* Cl in place of one Ir atom 4.6 Å below the stepped Ir(211) surface: BEEF-vdW on rescaled rev-vdW-DF2 geometries (remark: the same calculation in rev-vdW-DF2 missed its lab check on pure metals) energy to replace one iridium atom with chlorine, referred to gaseous HCl less half a molecule of H2 and to solid iridium 5.04 eV
* P_Ti defect 1.1 Å beneath the Si/Ti-terminated (0001) surface of Ti5Si3, P shifts off the site during geometry optimization: r2SCAN+rVV10 on rescaled rev-vdW-DF2 geometries (remark: the same calculation in rev-vdW-DF2 missed its lab check on pure metals; the slab may have a lower magnetic state; not fully relaxed) formation energy of substitutional P at the Ti site relative to PH3(g) − 3/2 H2(g) and Ti(s) 1.72 eV, segregation energy relative to the equivalent site 3.8 Å below the surface (negative if this site is favored) -0.35 eV
* Zn in place of one Al atom 4.9 Å below the Al/Sc-terminated Al3Sc(111) surface: r2SCAN+rVV10 on rescaled rev-vdW-DF2 geometries (remark: the same calculation in rev-vdW-DF2 missed its lab check on pure metals) substitutional formation energy E_form (Zn supplied by solid zinc, Al removed to solid aluminum) 0.17 eV
* substitutional Sb at a site 4.0 Å below the Rh(110) surface: RPBE on rescaled rev-vdW-DF2 geometries (remark: the same calculation in rev-vdW-DF2 missed its lab check on pure metals) formation energy of substitutional Sb at the Rh site relative to SbH3(g) − 3/2 H2(g) and Rh(s) -1.45 eV, segregation energy relative to the equivalent site 5.2 Å below the surface (negative if this site is favored) -0.07 eV
* Mo in place of one N atom 4.3 Å below the TiN(100) surface, Mo shifts off the site during geometry optimization: BEEF-vdW on rescaled rev-vdW-DF2 geometries (remark: the same calculation in rev-vdW-DF2 missed its lab check on pure metals) substitution energy (Mo taken from solid Mo, N returned to gaseous NH3 minus 3/2 H2) 9.51 eV
* substitutional Mg at a top-layer Si site of the Si-terminated CoSi2(111) surface: rev-vdW-DF2 (remark: this method missed its lab check on pure metals; the thin clean slab is slightly more stable with its upper planes slid) substitutional formation energy E_form (Mg supplied by solid magnesium, Si removed to solid silicon) 0.38 eV, segregation energy relative to the equivalent site 6.1 Å below the surface (negative if this site is favored) -0.79 eV
* substitutional Ge at a site 0.7 Å below the Mo(111) surface: r2SCAN+rVV10 on rescaled rev-vdW-DF2 geometries (remark: the same calculation in rev-vdW-DF2 missed its lab check on pure metals) substitutional formation energy E_form (Ge supplied by solid germanium, Mo removed to solid molybdenum) -1.07 eV, segregation energy relative to the equivalent site 5.2 Å below the surface (negative if this site is favored) -1.46 eV
* Ru in place of one Si atom 1.4 Å below the Si-terminated NiSi2(111) surface: RPBE on rescaled rev-vdW-DF2 geometries (remark: the same calculation in rev-vdW-DF2 missed its lab check on pure metals) substitutional formation energy E_form (Ru supplied by solid ruthenium, Si removed to solid silicon) 0.54 eV, segregation energy relative to the equivalent site 4.6 Å below the surface (negative if this site is favored) 0.49 eV
* substitutional C at a site 4.6 Å below the Ta(110) surface, C shifts off the site during geometry optimization: BEEF-vdW on rescaled rev-vdW-DF2 geometries (remark: the same calculation in rev-vdW-DF2 missed its lab check on pure metals) substitution energy E_subst with CH4 gas minus 2 H2 as the C source and solid Ta as the Ta sink 3.10 eV
* N in place of one Cu atom in the top plane of the Cu(110) surface, N relaxes off the site: BEEF-vdW on rescaled rev-vdW-DF2 geometries (remark: the same calculation in rev-vdW-DF2 missed its lab check on pure metals) formation energy of substitutional N at the Cu site relative to NH3(g) − 3/2 H2(g) and Cu(s) 2.50 eV, segregation energy relative to the equivalent site 3.7 Å below the surface (negative if this site is favored) -1.10 eV
* Ga_Co defect 4.1 Å beneath the Al/Co-terminated (110) surface of CoAl: r2SCAN+rVV10 on rescaled rev-vdW-DF2 geometries (remark: the same calculation in rev-vdW-DF2 missed its lab check on pure metals; the slab may have a lower magnetic state) E_f(Ga_Co) vs. GaH3(g) − 3/2 H2(g) and FM solid Co 0.53 eV
* Al3Ti(110) slab with one Ru atom substituted at the Ti site 4.0 Å below its Al-terminated surface: rev-vdW-DF2 (remark: this method missed its lab check on pure metals) substitutional formation energy E_form (Ru supplied by solid ruthenium, Ti removed to solid titanium) -0.12 eV
* Si-terminated MnP-type RhSi(011) with Cu substituted for one Rh atom 0.8 Å below the surface, b < a < c setting: RPBE on rescaled rev-vdW-DF2 geometries (remark: the same calculation in rev-vdW-DF2 missed its lab check on pure metals) substitutional formation energy E_form (Cu supplied by solid copper, Rh removed to solid rhodium) 1.22 eV, segregation energy relative to the equivalent site 3.3 Å below the surface (negative if this site is favored) -0.25 eV
* substitutional P at a site 1.9 Å below the Pd(100) surface, P shifts off the site during geometry optimization: rev-vdW-DF2 (remark: this method missed its lab check on pure metals) formation energy of substitutional P at the Pd site relative to PH3(g) − 3/2 H2(g) and Pd(s) -1.62 eV, segregation energy relative to the equivalent site 3.9 Å below the surface (negative if this site is favored) -0.32 eV
* TaSi2(10-12) slab with one Hf atom substituted at the Ta site 4.2 Å below its Si-terminated surface: RPBE on rescaled rev-vdW-DF2 geometries (remark: the same calculation in rev-vdW-DF2 missed its lab check on pure metals) substitutional formation energy E_form (Hf supplied by solid hafnium, Ta removed to solid tantalum) 0.07 eV
* C substituting for one Si atom at a depth of 4.4 Å in Si-terminated tetragonal WSi2(112): r2SCAN+rVV10 on rescaled rev-vdW-DF2 geometries (remark: the same calculation in rev-vdW-DF2 missed its lab check on pure metals) substitution energy E_subst with CH4 gas minus 2 H2 as the C source and solid Si as the Si sink 4.89 eV